DFT results

PET-OMat-S (machine-learned potential) predicts that the (110) surface plane of ordered Mg$_{2.5}$Zn$_{0.5}$Ag$_2$ [P4/mmm, no. 123] (9.4 Å film) has a specific surface energy of 0.76 J/m2.
rev-vdW-DF2 predicts that the (010) surface plane of La$_2$Pd$_2$Pt [Immm, no. 71] (13.3 Å film) (remark: doubtful: it includes the strain energy of another functional's geometry) has a specific surface energy of 1.13 J/m2.
LDA predicts that the (010) surface plane of ordered Mg$_{0.25}$Cd$_{0.75}$Te [Cm, no. 8] (11.5 Å film) (remark: doubtful: it includes the strain energy of another functional's geometry) has a specific surface energy of 0.36 J/m2.
SevenNet-0 (machine-learned potential) predicts that the (11$\bar{2}$0) surface plane of In$_6$Ni$_3$Pd [P3m1, no. 156] (4.4 Å film) has a specific surface energy of 0.64 J/m2.
LDA gives the (11$\bar{2}$0) surface plane of AgAl$_7$ [R$\bar{3}$m, no. 166] (7.2 Å film) (remark: doubtful: it includes the strain energy of another functional's geometry) a specific surface energy of 1.12 J/m2.
rigid-ion Morse (force field) gives the (100) surface of Li2BaGeO4 [I-42m] (5.4 Å film) a specific surface energy of 0.84 J/m2.
LDA predicts that the (110) surface plane of Cu$_2$FeSc$_8$ [C2/m, no. 12] (13.4 Å film) (remark: doubtful: it includes the strain energy of another functional's geometry) has a specific surface energy of 1.53 J/m2.
LDA gives the (100) surface plane of Ag$_3$CsSe$_2$ [C2/m, no. 12] (15.2 Å film) (remark: doubtful: it includes the strain energy of another functional's geometry) a specific surface energy of 0.52 J/m2.
HISS+SOC gives the (110) surface plane of Bi$_2$HgSn [Fm$\bar{3}$m, no. 225] (10.8 Å film) (remark: doubtful: it includes the strain energy of another functional's geometry) a specific surface energy of 0.22 J/m2.
SevenNet-0 (machine-learned potential) predicts that the (100) surface plane of Ba$_4$Bi$_2$O [I4mm, no. 107] (10.4 Å film) has a specific surface energy of 0.32 J/m2.
HSE06 predicts that the (10$\bar{1}$0) surface plane of Al$_3$Co$_2$PtZr$_3$ [P$\bar{6}$2m, no. 189] (6.0 Å film) (remark: doubtful: it includes the strain energy of another functional's geometry) has a specific surface energy of 2.24 J/m2.
SevenNet-0 (machine-learned potential) gives the (100) surface plane of Al$_8$In [I4/mmm, no. 139] (13.2 Å film) a specific surface energy of 0.55 J/m2.